Computed values

Compound  Space group  Case  Method  Result
NiCu₂Ag₃Sb₂  Amm2  -  DFT (PBEsol)  DOS near EF (about ±0.2 eV) 0.358 states/eV per atom
AuCuAl4  I422  +2% uniaxial strain along [001]  DFT (PBEsol)  average volume per atom 16.1 A^3/atom